DFT results

* tetragonal Co₅Fe₂Ti(100) surface in I4/mmm, 5.8 Å slab: r2SCAN (remark: doubtful) surface energy 2.4 J/m²
* trigonal Zr₆N₆Te₂S in P-31m: HSE06 (remark: doubtful) calculated band gap 0.2 eV
* CdSnAsSb in I212121, neutral Cd-on-Sb antisite, 32-atom cell, from the pure elements: N12 (remark: doubtful: it includes the strain energy of another functional's geometry) formation energy 1.1 eV
* rhombohedral Sc₈Si₄TeSe₃ in R-3m: PET-OMat-S (machine-learned potential) shear modulus (Hill average) 40.53 GPa, Young's modulus (Hill average) 102.2 GPa, elastic constant C11 116.5 GPa, elastic constant C12 41.71 GPa, elastic constant C13 51.61 GPa, elastic constant C33 119.3 GPa